DFT results

crystal  space group  system  theory  result
Ag3InO6  C2/m, no. 12  -  r2SCAN  bulk modulus 112 GPa
Y5Cd2Bi  I4/mcm, no. 140  -  r2SCAN  bulk modulus 56 GPa
YSbO4  P2/c, no. 13  (11-1) surface plane  r2SCAN  ionization energy 7.13 eV
Pb7Mn2Si6O21  R32, no. 155  -  r2SCAN  shear modulus 30 GPa; Young's modulus 76 GPa
MgHfCo4  F-43m, no. 216  -  r2SCAN  magnetic moment 0.90 μB per atom
CuTaO3  R-3  -  r2SCAN+U  volume 11.7 Å³ per atom
Cu(CO)(PF6)  P213, no. 198  -  r2SCAN+U+rVV10  density 2.56 g/cm³; energy above competing phases 83 meV/atom
SiC  P42/mnm, no. 136  carriers: electrons  PBEsol, with HSE06's band energies  acoustic phonons' share of the electrons' resistance, to the nearest 5% 15 %; electrons' density-of-states mass on HSE06's bands 0.57 mₑ
FeNbO4  Pmmn, no. 59  (010) surface plane  r2SCAN+U  ionization energy 7.60 eV
Be2Sn2AsP3  C2, no. 5  -  perturbation theory (r2SCAN)  electronic permittivity, as AMSET was given it 10.2
Ag3O  P-31m, no. 162  -  r2SCAN+rVV10, from the optical spectrum  plasma energy of the free electrons 1.92 eV
Mn2Ge3O8  C2/m, no. 12  -  r2SCAN+U  formation energy -1.97 eV per atom